SevenNet-l3i5 (machine-learned potential) gives monoclinic Ag4GeS5SeSi in Cm a volume per atom of 23.2 Å³ per atom.

AM05 predicts that tetragonal intermetallic MgNi2Al in P4/mmm (ε_[110] = +0.75%, uniaxial) has a volume per atom of 12.8 Å³ per atom.

WC gives niobium gallium carbide MAX phase in P63/mmc ((11-20) in-plane biaxial strain of +2.4%) a volume per atom of 14.6 Å³ per atom.

r²SCAN gives rhombohedral scandium zinc aluminum oxide (ScZnAlO4) in R3m (ε_[0001] = -2.4%, uniaxial) a volume per atom of 10.7 Å³ per atom.